I41/amd MoB(001) on Fm-3m CaO(100) by r²SCAN+rVV10 => minimum distance across the interface d_min 2.02 Å, dipole-induced potential shift at the interface 2.27 eV